First-principles data

| Formula | Space group | System | Theory | Remark | Result |
|---|---|---|---|---|---|
| cubic Cu (copper) | Fm3̄m | Zr_Cu–S_Cu defect pair, 108-site supercell, 4.57 Å apart, on lattice sites 4.37 Å apart, sharing 2 host neighbours | PBEsol on rescaled r2SCAN geometries | the same calculation in r2SCAN missed its lab check on indium's pairs in Cu and Ag | binding energy (positive for attraction) 0.043 eV |
| 1H-WS₂ monolayer (free-standing) with two nearest-possible S vacancies on opposite faces, plus one H atom | - | - | RPBE-D3(0) on r2SCAN+rVV10 geometries | barely checked against measurements | binding energy Eb at the lowest-energy site (with respect to the isolated atom, positive for binding) 2.37 eV; deepest-site energy with respect to half a H₂ molecule -0.09 eV; ΔE_trap at the deepest site (relative to a pristine-sheet adatom, negative if trapped) -1.92 eV |
| Nb | Im-3m | H-N pair (interstitial H and interstitial N), 108-site supercell, 3.38 Å apart, sharing 1 host neighbour, H beside 4 Nb, N beside 6 Nb | RPBE on rescaled r2SCAN geometries | not checked against measurements; the interaction reaches far, so further shells and periodic images may matter | binding energy (positive for attraction) 0.009 eV |
| Sr/1T-HfSe₂ monolayer with one upper-face Se monovacancy (one Sr atom, no substrate) | - | - | r2SCAN+rVV10 | this method missed its lab check | Eb at the lowest-energy site, relative to the free atom (positive = bound) 3.39 eV; formation energy at the most stable site, referenced to bulk Sr -1.41 eV; energy of the most strongly bound site measured from the adatom state on the pristine sheet 0.07 eV |
| cubic Al (aluminium) | Fm3̄m | Ru_Al–Ru_Al defect pair, 108-site supercell, 3.12 Å apart, on lattice sites 2.82 Å apart, sharing 4 host neighbours | RPBE on rescaled r2SCAN geometries | the same calculation in r2SCAN missed its lab check on indium's pairs in Cu and Ag; the interaction reaches far, so further shells and periodic images may matter; may not be converged with the k-mesh | binding energy (positive for attraction) 0.065 eV |
| NiSi | Pnma | Al-N pair (Al on Si's site and N off-centre on a vacant Ni site), MnP type structure, 96-site supercell, 4.05 Å apart, on lattice sites 3.48 Å apart, sharing 1 host neighbour, N beside 3 Si and 1 Ni | PBEsol on rescaled r2SCAN geometries | not checked against measurements; may include binding to the vacancy beside N; the interaction reaches far, so further shells and periodic images may matter | binding energy (positive for attraction) 0.087 eV |
| one Na atom on free-standing pristine graphene, at 2% biaxial tension | - | - | RPBE on r2SCAN+rVV10 geometries | the same calculation in r2SCAN+rVV10 missed its lab check; may not be converged | Eb at the lowest-energy site, relative to the free atom (positive = bound) 0.64 eV; transition-state energy for penetration relative to the free atom 12.08 eV |
| Mo | Im-3m | C-N pair (interstitial C and interstitial N), 108-site supercell, 3.66 Å apart, sharing 1 host neighbour, C beside 6 Mo, N beside 6 Mo | r2SCAN | not checked against measurements; the interaction reaches far, so further shells and periodic images may matter | binding energy (positive for attraction) 0.374 eV |
| single Nb atom on freestanding 1H-WS₂ monolayer with two adjacent S vacancies in the top S layer | - | - | r2SCAN+rVV10 | this method missed its lab check | Eb at the lowest-energy site, relative to the free atom (positive = bound) 5.79 eV; transition-state energy for penetration relative to the free atom -1.54 eV; formation energy at the most stable site, referenced to bulk Nb 0.97 eV; energy relative to bulk Nb at the transition state for passing through 5.22 eV; energy of the most strongly bound site measured from the adatom state on the pristine sheet -3.72 eV; energy of the penetration transition state referenced to the adatom on the pristine sheet 0.52 eV |
| Ru | P63/mmc | C-H pair (interstitial C and interstitial H), 96-site supercell, 4.26 Å apart, sharing no host neighbours, C beside 6 Ru, H beside 6 Ru | RPBE on rescaled r2SCAN geometries | not checked against measurements | binding energy (positive for attraction) 0.015 eV |
| CuAl2 | I4/mcm | Mn-Mn pair (Mn on Cu's site), θ phase structure, 96-site supercell, 4.84 Å apart, on lattice sites 4.79 Å apart, sharing 1 host neighbour, antiparallel moments | r2SCAN | not checked against measurements; the functionals find different magnetic states | binding energy (positive for attraction) 0.003 eV |
| cubic Rh (metallic rhodium) | Fm3̄m | N_i–N_i defect pair, 108-site supercell, 4.01 Å apart, sharing 1 host neighbour, each N beside 6 Rh | RPBE on rescaled r2SCAN geometries | not checked against measurements | binding energy (positive for attraction) -0.190 eV |
| NiAl | Pm-3m | Cl-O pair (Cl on Ni's site and O off-centre on a vacant Ni site), CsCl type structure, 108-site supercell, 5.19 Å apart, on lattice sites 4.05 Å apart, sharing no host neighbours, O beside 4 Al and 1 Ni | r2SCAN | not checked against measurements; may include binding to the vacancy beside O; the interaction reaches far, so further shells and periodic images may matter | binding energy (positive for attraction) 0.036 eV |
| one Zn atom on substrate-free monolayer 1H-MoTe₂ with one vacant Mo site | - | - | r2SCAN+rVV10 | this method missed its lab check | Eb at the lowest-energy site, relative to the free atom (positive = bound) 2.38 eV; transition-state energy for penetration relative to the free atom -0.17 eV; formation energy at the most stable site, referenced to bulk Zn -0.69 eV; energy relative to bulk Zn at the transition state for passing through 1.52 eV; energy of the most strongly bound site measured from the adatom state on the pristine sheet -2.17 eV; energy of the penetration transition state referenced to the adatom on the pristine sheet 0.04 eV |
| one Nb atom on free-standing 1H-MoS₂ single layer with one column of S (upper and lower) substituted by O | - | - | rev-vdW-DF2 on r2SCAN+rVV10 geometries | the same calculation in r2SCAN+rVV10 missed its lab check; a lower state that displaces an atom of the sheet isn't counted | Eb at the lowest-energy site, relative to the free atom (positive = bound) 3.76 eV; energy of the most strongly bound site measured from the adatom state on the pristine sheet -0.79 eV |
| one Re atom on free-standing graphene with a 555-777 divacancy | - | - | rev-vdW-DF2 on r2SCAN+rVV10 geometries | the same calculation in r2SCAN+rVV10 missed its lab check | Eb at the lowest-energy site, relative to the free atom (positive = bound) 2.15 eV; transition-state energy for penetration relative to the free atom -0.26 eV; energy of the most strongly bound site measured from the adatom state on the pristine sheet -2.10 eV; energy of the penetration transition state referenced to the adatom on the pristine sheet -0.21 eV |